Calculated properties

1. Cu3Au-type PtCu₃, uniaxial [001] strain of +1.2%: PET-OMat-S (machine-learned potential) strain energy 0.615 meV per atom, axial stress under uniaxial loading (tensile positive) 1.273 GPa